When the reaction Si-H + HBr → Si-Br + H2 of one molecule with one Si-H bond in hydrogenated silicon-rich silicon nitride (SRN, a-SiN:H, H atomic fraction 13%) represented by Si52N56H16 (at one 1.48 Å bond picked as typical, with the attacked Si bonded to 1 H, 2 N and 1 Si, and the leaving H to 1 Si, at the transition state) is calculated with r2SCAN+rVV10 (remark: the glass is a bond-switching model; the highest of 3 saddles; a higher saddle may lie on the way), the Si–H distance (attacked atom to leaving atom) is 3.01 Å, the distance between the attacked Si and the Br of the molecule is 2.25 Å, the distance between the Br of the molecule and the transferred H is 2.26 Å and the H–H distance between the leaving and transferred atoms is 0.76 Å.